| Formula | Space group | Functional | Calculated bandgap [eV] |
|---|---|---|---|
| SrMgAmRuO6 | Pc, no. 7 | r2SCAN | 0.3 |
| Fe3Cr2Sb(PO4)6 | P1, no. 1 | HSE06 | 1.8 |